## orthorhombic ZrGeTe4 (Cmc21), atomically thin sheet, 2 layers
DFT-LDA results
ionization energy: 4.86 eV

## monoclinic Sc2Ga3AlN6 (Cm)
AM05 results
formation energy: -1.12 eV/atom

## cubic Ge3N4 (I-43d), neutral interstitial copper atom (Cu_i), 28-atom cell, Ge-rich
revPBE results
remark: doubtful: it includes the strain energy of another functional's geometry
formation enthalpy: 5.78 eV

## rhombohedral SnBiSbTe4 (R3m), atomically thin sheet, 1 layer
PET-OMat-S (machine-learned potential) results
remark: doubtful: it includes the strain energy of another functional's geometry
formation energy: -0.21 eV/atom

## corundum-type In2O3, (0001) facet, 4.9 Å film
SevenNet-0+D3(BJ) (machine-learned potential) results
surface energy per unit area: 1.31 J/m²

## SiO2 (Pna21), (010) surface, 14.1 Å film
GGA-PBEsol results
ionization energy: 8.03 eV
experimental value: SiO2 (amorphous): ionisation energy 9.4 eV

## trigonal GeSi2C2Sn (P3m1), boron atom occupying a carbon lattice site (BC) (next to 4 Si), 1 in 8
r²SCAN results
mean density of states in a window of roughly ±0.4 eV centred on EF: 0.067 states/eV per atom

## tetragonal ordered Sc0.75In0.25N (P4/mmm), silicon atom occupying a nitrogen lattice site (SiN) (site 2 of 3), under -2.4% of biaxial strain in the (001) plane, 1 in 16
TPSS results
remark: doubtful
M_tot per cell: 0.183 μB
largest atomic spin magnetic moment: 0.045 μB